DFT results

Task: estimate the r²SCAN result for CdF6Sn (R-3).
Answer: E_form -2.64 eV atom⁻¹

Task: estimate the MACE-MPA-0 (machine-learned potential) result for CaLaMg6 (P-6m2).
Answer: E_form -0.07 eV atom⁻¹

Task: estimate the r²SCAN result for WMo7 (Fm-3m).
Answer: E_form 0.49 eV atom⁻¹

Task: estimate the PET-MAD-S 1.6 (machine-learned potential) result for Pt6TiZn (P4/mmm).
Answer: E_form -0.71 eV atom⁻¹